Ge_S (site 2 of 3) in TiS3 (titanium trisulfide) (P21/m) (1 in 24) was studied in r²SCAN+D3(BJ) (remark: doubtful), where its maximum atom-resolved spin moment equals 0.271 μB.

NbMoS3Se (Cm) was studied in HSE12, where its maximum atom-resolved spin moment equals 0.410 μB.

A (10-10)-oriented surface of Nb2FeGa3 (P63/mmc) (8.7 Å film) was studied in DFT-PBEsol (remark: doubtful), where its maximum atom-resolved spin moment equals 0.000 μB and its spin polarization near the Fermi level equals -9.77 %.

A free-standing 2D crystal of CuSO4 (copper sulfate) (P21/m) (2 layers) was studied in PBEsol+D3 (remark: not the ground state), where its maximum atom-resolved spin moment equals 0.000 μB.

Within DFT-r2SCAN, Ag_Cu in Fr2CuF6 (Fm-3m) (1 in 4) is found to have a maximum atom-resolved spin moment of 0.668 μB.

Within EV93, a (11-20)-oriented surface of LiRaFeF6 (P312) (5.3 Å film) is found to have a maximum atom-resolved spin moment of 4.153 μB.

A (100)-oriented surface of V2TiMoO8 (Cmm2) (9.7 Å film) was studied in DFT-HSE06, where its maximum atom-resolved spin moment equals 1.547 μB.

A (100)-oriented surface of β-RbCrCl3 (12.0 Å film) was studied in DFT-HSE06 (remark: not the ground state), where its maximum atom-resolved spin moment equals 3.618 μB.